crystal, space group, functional, remark, enthalpy of formation [eV atom⁻¹], measured
Cd1 Ga1 In1 O4, No. 160, MACE-MPA-0+D3(BJ) (machine-learned potential), -, -1.71, -
ordered Mg0.5Cd0.5Ti2O4, No. 216, DFT-PBE, doubtful: it includes the strain energy of another functional's geometry, -2.55, -
Pb3SSe2, C2/m, AM05, doubtful: it includes the strain energy of another functional's geometry, -0.53, -
CuInClBr, Amm2, TPSS, doubtful: it includes the strain energy of another functional's geometry, -0.41, -
Pt4 Si3 Ti1, No. 6, DFT-PBE, doubtful: it includes the strain energy of another functional's geometry, -0.66, -
C1 O6 Si2, No. 21, DFT-PBEsol, -, -2.18, -
HfZr2S5Se, P3m1, PBE+D3(BJ), -, -1.62, -
Ga1 In1 Mg1 N4 Sn1, No. 6, PET-OMat-S (machine-learned potential), -, -0.28, -
α-CTa2, No. 164, DFT-PBEsol, -, -0.65, formation enthalpy -47.2 kcal/mol (298 K)
Ca2 Cl3 P1 Sn1, No. 123, DFT-PBE, -, -1.56, -
In4PAs3, Cmm2, r²SCAN+D3(BJ)-ATM, -, -0.37, -
Zr3Cu, Pm-3m, PET-OMat-S (machine-learned potential), -, 0.03, -
Cr1 Mo1 N2, No. 164, PET-OMat-S (machine-learned potential), -, -0.51, -
Cu3 Li1, No. 139, SevenNet-l3i5 (machine-learned potential), -, -0.05, -
KTa3O8, Pmmn, SevenNet-l3i5 (machine-learned potential), -, -2.77, -
Ba4 O5 Pb1, No. 139, SevenNet-0 (machine-learned potential), -, -2.25, -
Se1 Sn1 Te1 Zn1, No. 123, DFT-PBEsol, doubtful: it includes the strain energy of another functional's geometry, -0.26, -
Co1 Fe4 Ni2 Pd1, No. 123, MACE-MPA-0 (machine-learned potential), doubtful: it relaxed to a cell whose proportions differ from the given one's by over 8%, 0.06, -
C1 Pb1 Si1 Sn1, No. 156, rev-vdW-DF2, -, 0.52, -
CrMoCN, Cm, MACE-MPA-0 (machine-learned potential), -, -0.20, -
Ge1 Ir1 Ni1 Si1, No. 11, DFT-r2SCAN, doubtful: it includes the strain energy of another functional's geometry, -0.48, -
Ge3 N2 O3, No. 36, DFT-PBE, -, -0.72, -
CuAu-ordered In0.5Ga0.5P, -, DFT-PBEsol, -, -0.29, -
Al1 In5 P6, No. 115, DFT-PBE, -, -0.29, -
ScNbVMo, Pm, vdW-DF-cx, doubtful: it includes the strain energy of another functional's geometry, 0.14, -
Mg2SnGeO4, Cm, DFT-PBEsol, -, -1.79, -
N3 P2 Sc5, No. 166, DFT (LDA), -, -1.89, -
ordered YAl0.5Ga0.5O3, No. 146, DFT-PBEsol, -, -2.96, -
S2 Zr1, No. 186, PET-OMAD-S (machine-learned potential), doubtful: it includes the strain energy of another functional's geometry, -1.59, "S2 Zr1 (α, P-3m1): formation enthalpy -577.39 kJ/mol (298 K)"
ordered Sc0.4In0.4Al0.2N, No. 160, MACE-MPA-0 (machine-learned potential), -, -0.85, -
Al2 Cd1 Te4, No. 227, DFT-PBE, -, -0.39, -
Al1 Cu2 Ti3, No. 59, PW91, -, -0.21, -